Simulation summary

Crystal; System; Theory; Remark; Result
amorphous HfO2 surface with an OH density of 6.7 nm⁻²; "reaction O-H* + HfCl4 → O-HfCl3* + HCl at a full inhibitor layer of pivalic acid (bound by tBuCOOH + OH* → C5H9O2* + H2O; 3.3 per nm²), 1.19 nm² cell, gas at 10 Pa"; transition-state theory on r²SCAN+rVV10; "not checked against measurements; from a constrained structure, not a true saddle; one patch of a glass that a learned potential made; the inhibitors move aside, over an unknown barrier; the top is only an upper limit; the top may be a constrained point on the way into the layer; with estimated vibrations"; log10 of the frequency factor for reaction of the adsorbed molecule in s⁻¹ at 250 °C 11.4
amorphous Si3N4 with 4.3 NH2 and 4.3 NH per nm², carrying the product of Ru(PhEt)(Et-chd) → Ru(PhEt)* + Et-chd; reaction Ru(PhEt)* + H2 → Ru(H2)* + PhEt (with the co-reactant's H-H bond parted), 1.16 nm² cell; ωB97M-V//r²SCAN+rVV10; "not checked against measurements; a lower path may exist; from a constrained structure, not a true saddle; its edge-sharing tetrahedra may be unusually reactive; one patch of a glass that a learned potential made; the precursor's own reaction is doubtful; the reference surface relaxed to a lower form; the slab has a lower form; the surface rearranged as it relaxed"; apparent activation energy relative to the separated reactants 1.04 eV
clean ruthenium (0001) surface; "reaction Ru(EtCp)2 → C14H17Ru* + H* (by C-H scission; Ru(EtCp)2 = bis(ethylcyclopentadienyl)ruthenium) at a full inhibitor layer of CF3C2H4SH (bound by CF3C2H4SH → C3H4SF3* + ½ H2; 5.7 per nm²), 1.57 nm² cell, gas at 10 Pa"; transition-state theory on rev-vdW-DF2//r²SCAN+rVV10; "not checked against measurements; from a constrained structure, not a true saddle; the final products' energy is unknown; with estimated vibrations"; "log10 of the net rate per site in s⁻¹ at 150 °C, ignoring competing reactions -80.4; log10 of the net rate per site in s⁻¹ at 250 °C, ignoring competing reactions -65.3; log10 of the net rate per site in s⁻¹ at 350 °C, ignoring competing reactions -55.0"
hydroxylated wurtzite ZnO(0001), with 5.6 bridging OH per nm²; "bis(ethylcyclopentadienyl)ruthenium adsorbed on a full inhibitor layer of butanethiol (bound by BuSH + OH* → C4H9S* + H2O; 5.5 per nm²), less one molecule per cell,, 1.44 nm² cell, gas at 10 Pa"; transition-state theory on optB88-vdW//r²SCAN+rVV10; "not checked against measurements; the polar slab has an unscreened field; with estimated vibrations"; log10(θ) at adsorption-desorption equilibrium for the intact molecule, 250 °C, reactions ignored -7.7